When Sn_{Pd} (site 4 of 4) in Ba2Pd7Hg3O14 (C2/m) (substituted fraction x = 1/7) is calculated with GGA-PBE, the electronic DOS in a window of about ±0.4 eV centered on the Fermi energy is 0.216 states/eV per atom.
When BN (P-6m2) is calculated with rev-vdW-DF2, the a-axis lattice constant is 2.512 Å, the density ρ is 2.312 g/cm3, the mean nearest-neighbour distance is 1.450 Å and the average interlayer distance d is 3.261 Å. In the lab, it shows a = 2.504, c = 6.674 Å (α-BN, graphite type). In the lab, BN (phase not stated) shows a density of 2.27 g/cm³ (theoretical density).
When ordered PdGe0.5Si0.5 (Pmn2_1) is calculated with GGA-PBE (remark: doubtful: it includes the strain energy of another functional's geometry), the formation energy per atom is -0.47 eV atom⁻¹.
When wurtzite Si0.5Ge0.5 (10-10) (P6_3mc) (10.3 Å slab, dangling bonds saturated with H) is calculated with GGA-PBEsol, the computed min. direct gap is 0.767 eV.